{"formula": "ZB InP", "case": "strontium substitutional on indium, -1 charge state, 1 × 10²⁰ defects per cm³, excluding phonon scattering by free carriers", "xc": "HSE06 (partly with r²SCAN force constants) + T-matrix and Boltzmann transport", "remark": "the same calculation in r2SCAN missed its lab check on dopants that give free carriers; the defect's scattering is probably a little low", "⟨τ_ph-def⁻¹⟩ at 0.5 THz (IFC perturbation only) [ns⁻¹]": 0.23, "⟨τ_ph-def⁻¹⟩ at 1 THz (IFC perturbation only) [ns⁻¹]": 15, "⟨τ_ph-def⁻¹⟩ at 1.5 THz (IFC perturbation only) [ns⁻¹]": 72, "⟨τ_ph-def⁻¹⟩ at 2 THz (IFC perturbation only) [ns⁻¹]": 67, "⟨τ_ph-def⁻¹⟩ at 3 THz (IFC perturbation only) [ns⁻¹]": 41}